Simulation summary

Hf₄N₂O₅ [I4cm]
functional: HISS
remark: without LO-TO splitting
highest phonon wavenumber at q = 0 (without LO–TO splitting): 816 1/cm

Sr2Pt4Si3 [I-4m2]
functional: PET-OMat-S (machine-learned potential)
remark: without LO-TO splitting
highest phonon wavenumber at q = 0 (without LO–TO splitting): 379 1/cm